* MnZrS3 (space group P2_1/m, monoclinic), temp. 300 K: DFT (r2SCAN) cubic force at classical thermal amplitudes (% of harmonic) 16, % of heat-carrying phonon scattering from 4ph processes 6, 100 × κ_C/(κ_P + κ_C) 7
* C18H20CoN4O6 (space group P-1, triclinic): r2SCAN+rVV10 F_vib(50 K) 209 meV per atom, F_vib(100 K) 208 meV per atom, F_vib(200 K) 203 meV per atom, F_vib(298 K) 195 meV per atom, F_vib(600 K) 151 meV per atom, F_vib(1000 K) 55 meV per atom
* NaNbS2 (space group P63/mmc): DFT (r2SCAN) specific heat capacity at constant volume c_V (T = 298 K) 0.488 J/g·K
* Ca2MgSb2 (space group Cmc21): r2SCAN+rVV10 Sb rms displacement from equilibrium along a, ⟨u_a²⟩^(1/2), at 298 K 0.091 Å, square root of the b-axis mean-square displacement of Sb at 298 K 0.104 Å, rms displacement of Sb along c at 298 K 0.141 Å
* BaTaSbO6 (space group P-31c): DFT (r2SCAN) single-axis rms displacement u_rms (Ba, 298 K) 0.104 Å, single-axis rms displacement u_rms (Ta, 298 K) 0.083 Å, single-axis rms displacement u_rms (Sb, 298 K) 0.076 Å, single-axis rms displacement u_rms (O, 298 K) 0.100 Å
* spinel NiRh2S4: DFT (r2SCAN) single-axis rms displacement u_rms (Ni, 298 K) 0.077 Å, single-axis rms displacement u_rms (Rh, 298 K) 0.072 Å, single-axis rms displacement u_rms (S, 298 K) 0.076 Å
* LaBO3 (space group Pnma, orthorhombic), temp. 300 K: DFT (r2SCAN) phonon frequency at which cumulative κ_lat reaches 50% of the total 66 cm^-1, phonon frequency at which cumulative κ_lat reaches 90% of the total 212 cm^-1
* β-MgCl2 (space group P-3m1, trigonal), temp. 300 K: r2SCAN+rVV10 lattice thermal conductivity 7.5 W/(m·K), lattice thermal conductivity without isotope scattering 7.7 W/(m·K), κ_L at 100 nm grain size 5.8 W/(m·K), lattice thermal diffusivity 4.4 mm²/s, constant-volume heat capacity 1.71 MJ/(m³ K), anharmonic phonon line width in % of frequency (heat-capacity-weighted average) 2.1